First-principles data

Q: What does r²SCAN give for cubic ScCoNiSn (F-43m)?
A: The occupation n_3d per Sc atom is 2.1, the Sc 3d-band center vs. EF (occupied states) is -2.47 eV, the occupation n_3d per Co atom is 7.9, the Co 3d-band center vs. EF (occupied states) is -2.39 eV, the occupation n_3d per Ni atom is 8.9 and the Ni 3d-band center vs. EF (occupied states) is -2.40 eV.

Task: estimate the r²SCAN+rVV10 result for monoclinic C8H16Cl2N4O2 (P21).
Answer: occupation n_2p per C atom 2.7, mean energy of the filled carbon 2p states measured from the valence band edge -5.25 eV, occupation n_1s per H atom 0.6, mean energy of the filled hydrogen 1s states measured from the valence band edge -5.63 eV, occupation n_2p per O atom 4.6 and mean energy of the filled oxygen 2p states measured from the valence band edge -3.42 eV

Task: estimate the r²SCAN result for orthorhombic CaEuRh2Sn4 (Amm2).
Answer: occupation n_5d per Eu atom 1.9, Eu 5d-band center vs. EF (occupied states) -3.18 eV, occupation n_4f per Eu atom 6.8, Eu 4f-band center vs. EF (occupied states) -0.32 eV, occupation n_4d per Rh atom 8.5 and Rh 4d-band center vs. EF (occupied states) -2.46 eV

Task: estimate the r²SCAN result for Ta4Nb2Fe7 (R-3m).
Answer: occupation n_5d per Ta atom 4.1, Ta 5d-band center vs. EF (occupied states) -2.30 eV, occupation n_4d per Nb atom 4.4, Nb 4d-band center vs. EF (occupied states) -2.19 eV, occupation n_3d per Fe atom 6.7 and Fe 3d-band center vs. EF (occupied states) -2.57 eV

Task: estimate the r²SCAN result for Fe5Pd2Pt5 (C2/m).
Answer: occupation n_3d per Fe atom 6.5, Fe 3d-band center vs. EF (occupied states) -3.47 eV, occupation n_4d per Pd atom 9.3, Pd 4d-band center vs. EF (occupied states) -2.90 eV, occupation n_5d per Pt atom 9.0 and Pt 5d-band center vs. EF (occupied states) -3.63 eV

Task: estimate the r²SCAN result for trigonal NaPuBe2H8 (P-3).
Answer: occupation n_6d per Pu atom 2.0, Pu 6d-band center vs. EF (occupied states) -5.21 eV, occupation n_5f per Pu atom 5.4, Pu 5f-band center vs. EF (occupied states) -1.62 eV, occupation n_1s per H atom 1.1 and H 1s-band center vs. EF (occupied states) -4.94 eV

Q: What does r²SCAN+rVV10 give for La2Tc2Br (P63/mmc)?
A: The occupation n_4p per Br atom is 5.3 and the Br 4p-band center vs. EF (occupied states) is -5.92 eV.

Task: estimate the r²SCAN result for hexagonal Nb3SeS3 (P63/m).
Answer: occupation n_4d per Nb atom 4.2, Nb 4d-band center vs. EF (occupied states) -2.83 eV, occupation n_4p per Se atom 4.4, Se 4p-band center vs. EF (occupied states) -4.71 eV, occupation n_3p per S atom 4.4 and S 3p-band center vs. EF (occupied states) -3.96 eV

Task: estimate the r²SCAN result for Ni3Zn2Sb (P-3m1).
Answer: occupation n_5p per Sb atom 3.9 and Sb 5p-band center vs. EF (occupied states) -5.13 eV

Q: What does r²SCAN give for orthorhombic Ho2Si2O7 (Pnma)?
A: The occupation n_5d per Ho atom is 1.1, the mean energy of the filled holmium 5d states measured from the valence band edge is -2.82 eV, the occupation n_3p per Si atom is 0.9, the mean energy of the filled silicon 3p states measured from the valence band edge is -3.89 eV, the occupation n_2p per O atom is 5.1 and the mean energy of the filled oxygen 2p states measured from the valence band edge is -2.33 eV.

Q: What does r²SCAN give for tetragonal La2NiCu3Sb4 (P-4m2)?
A: The occupation n_3d per Cu atom is 9.7, the Cu 3d-band center vs. EF (occupied states) is -3.72 eV, the occupation n_5s per Sb atom is 1.6, the Sb 5s-band center vs. EF (occupied states) is -10.06 eV, the occupation n_5p per Sb atom is 3.7 and the Sb 5p-band center vs. EF (occupied states) is -3.78 eV.

Task: estimate the r²SCAN result for La3NiPt2Sn3 (P-62m).
Answer: occupation n_5d per La atom 2.2, La 5d-band center vs. EF (occupied states) -2.87 eV, occupation n_4f per La atom 0.2, La 4f-band center vs. EF (occupied states) -2.20 eV, occupation n_3d per Ni atom 8.9 and Ni 3d-band center vs. EF (occupied states) -2.01 eV

Q: What does r²SCAN+rVV10 give for orthorhombic Ca3GaP (Pnma)?
A: The occupation n_4s per Ga atom is 1.7, the Ga 4s-band center vs. EF (occupied states) is -5.75 eV, the occupation n_4p per Ga atom is 3.1, the Ga 4p-band center vs. EF (occupied states) is -0.96 eV, the occupation n_3p per P atom is 5.0 and the P 3p-band center vs. EF (occupied states) is -2.30 eV.

Q: What does r²SCAN give for Mo6GeSi (Pm-3)?
A: The occupation n_3p per Si atom is 2.8 and the Si 3p-band center vs. EF (occupied states) is -4.43 eV.

Task: estimate the r²SCAN result for tetragonal MgNi7Sb2 (I4/mmm).
Answer: occupation n_3d per Ni atom 9.0, Ni 3d-band center vs. EF (occupied states) -1.76 eV, occupation n_5s per Sb atom 1.6, Sb 5s-band center vs. EF (occupied states) -10.33 eV, occupation n_5p per Sb atom 3.6 and Sb 5p-band center vs. EF (occupied states) -4.24 eV

Q: What does r²SCAN+rVV10 give for orthorhombic LaY2As3 (Immm)?
A: The occupation n_4p per As atom is 4.0 and the As 4p-band center vs. EF (occupied states) is -2.02 eV.

Q: What does r²SCAN+rVV10 give for trigonal Y3Bi2Sb (P-3m1)?
A: The occupation n_4d per Y atom is 1.9, the occupation n_6s per Bi atom is 1.6, the Bi 6s-band center vs. EF (occupied states) is -10.81 eV, the occupation n_6p per Bi atom is 3.9, the Bi 6p-band center vs. EF (occupied states) is -2.25 eV and the occupation n_5s per Sb atom is 1.5.

Q: What does r²SCAN give for monoclinic Ce5SmN6 (C2/m)?
A: The occupation n_5d per Ce atom is 1.6, the Ce 5d-band center vs. EF (occupied states) is -2.81 eV, the occupation n_4f per Ce atom is 1.0, the Ce 4f-band center vs. EF (occupied states) is -0.99 eV, the occupation n_5d per Sm atom is 1.5 and the Sm 5d-band center vs. EF (occupied states) is -2.62 eV.

Q: What does r²SCAN give for geikielite (magnesium titanate)?
A: The occupation n_3d per Ti atom is 2.0, the mean energy of the filled titanium 3d states measured from the valence band edge is -2.64 eV, the occupation n_2p per O atom is 5.1 and the mean energy of the filled oxygen 2p states measured from the valence band edge is -1.85 eV.

Task: estimate the r²SCAN result for orthorhombic TlIn3F10 (Pmma).
Answer: occupation n_6s per Tl atom 1.9, mean energy of the filled thallium 6s states measured from the valence band edge -1.22 eV, occupation n_6p per Tl atom 0.4, mean energy of the filled thallium 6p states measured from the valence band edge -2.51 eV, occupation n_5s per In atom 0.4 and mean energy of the filled indium 5s states measured from the valence band edge -5.25 eV

Task: estimate the r²SCAN+U result for monoclinic Ca2CuRh3O8 (Cm).
Answer: occupation n_3d per Cu atom 9.4, mean energy of the filled copper 3d states measured from the valence band edge -3.48 eV, occupation n_4d per Rh atom 7.2, mean energy of the filled rhodium 4d states measured from the valence band edge -2.65 eV, occupation n_2p per O atom 5.0 and mean energy of the filled oxygen 2p states measured from the valence band edge -4.04 eV

Task: estimate the r²SCAN result for orthorhombic Sr3Au4Si4 (Immm).
Answer: occupation n_5d per Au atom 9.6, Au 5d-band center vs. EF (occupied states) -5.27 eV, occupation n_3p per Si atom 3.4 and Si 3p-band center vs. EF (occupied states) -2.94 eV

Task: estimate the r²SCAN result for tetragonal La2PdIn8 (P4/mmm).
Answer: occupation n_5d per La atom 2.5, La 5d-band center vs. EF (occupied states) -2.27 eV, occupation n_4f per La atom 0.1, La 4f-band center vs. EF (occupied states) -1.18 eV, occupation n_4d per Pd atom 9.3 and Pd 4d-band center vs. EF (occupied states) -3.56 eV

Q: What does r²SCAN give for orthorhombic La6In5Al (Immm)?
A: The occupation n_5d per La atom is 2.2, the La 5d-band center vs. EF (occupied states) is -1.77 eV, the occupation n_4f per La atom is 0.1, the La 4f-band center vs. EF (occupied states) is -1.00 eV, the occupation n_5s per In atom is 1.2 and the In 5s-band center vs. EF (occupied states) is -5.38 eV.